Simulation summary

According to r2SCAN+D3(BJ)-ATM, Hf substituting for Zr in Zr2AuB2 (space group Cmmm) (1 in 12) has a N(E) within ~0.4 eV of E<sub>F</sub> of 0.443 states/eV per atom.
According to HSE06, Cl incorporated on the Br sublattice (next to 1 Fe) in Cs<sub>3</sub>FeBr<sub>5</sub> (space group I4/mcm, no. 140) (on 1 of 20 sublattice sites) has a length of lattice vector a of 9.830 angstrom, a cell length c of 15.33 angstrom, a mean separation between the doped site and its nearest neighbour (NN) of 2.289 angstrom and a ΔV/V (per-atom volumes) of -0.512 %.
According to r2SCAN+SOC, a (0 0 1)-oriented ScPtIn<sub>2</sub> surface (space group Cmcm, no. 63) (7.6 Å slab) has a N(E) within ~0.2 eV of E<sub>F</sub> of 0.586 states/eV per atom.
At the SevenNet-0+D3(BJ) (machine-learned potential) level, F incorporated on the O sublattice (site 3 of 3) in MgY<sub>2</sub>HfO<sub>6</sub> (space group P2<sub>1</sub>/c, no. 14) (on 1 of 24 sublattice sites) shows an energy of substitution of 1.26 eV.